First-principles data

Compound; Case; Theory; Remark; Result
gaseous ScMe2⁺; cation of: dimethylscandium; ωB97M-V//ωB97X-D3(BJ); -; ground-state multiplicity 1
a bilayer of α-In2Se3-type In2S3 (fourfold side up) on α-In2Se3-type In2S3 (fourfold side down) midway between AbBcA BaCcB and AbBcA CbAaC stacking; sites lettered from the bottom, anions in capitals, in an applied vertical field D/ε0, positive upward, atoms held fixed; r2SCAN+rVV10; not checked against measurements; "energy relative to AbBcA BaCcB stacking at -2 V/nm 21.47 meV per unit cell; energy relative to AbBcA BaCcB stacking at -1 V/nm 21.48 meV per unit cell; energy relative to AbBcA BaCcB stacking at -0.4 V/nm 21.47 meV per unit cell; energy relative to AbBcA BaCcB stacking at 0 V/nm 21.46 meV per unit cell; energy relative to AbBcA BaCcB stacking at 0.4 V/nm 21.45 meV per unit cell; energy relative to AbBcA BaCcB stacking at 1 V/nm 21.42 meV per unit cell"